Simulation summary

With r2SCAN molecular dynamics, we obtain for the recoil ejection of HfF from the surface of rearranged form of amorphous HfO2 with F, then modified (O replaced by 2 F: 0.8 per nm²) (HfF kicked collectively along the outward normal, 2 Hf–O + 5 Hf–F bonds to the surface, Hf depth 1.77 Å below the top atom, cell area 1.19 nm², 0 K) (remark: not checked against measurements; a learned potential made the glass) an estimated residual outward kinetic energy of HfF$_{5}$ after escape, for a recoil energy of 17.59 eV of 1.80 eV and an estimated residual outward kinetic energy of HfF$_{4}$ after escape, for a recoil energy of 29.31 eV of 15.77 eV.